Computed values

[DFT-r2SCAN] cubic TiAu2Zn (space group Fm-3m), (100) facet, terminated by TiZn over 2 Au and, on the other side, terminated by 2 Au over TiZn: averaged surface energy E_surf = 1.71 J m-2, half the trace of the mean surface stress tensor (tensile positive) = 1.8 N/m
[DFT-r2SCAN] cubic Ca3Co4P4 (space group I-43m), (211) facet, terminated by Ca (out of CaCoP) over P and, on the other side, terminated by CoP (out of CaCoP) over 2 Co: averaged surface energy E_surf = 1.36 J m-2, half the trace of the mean surface stress tensor (tensile positive) = 1.0 N/m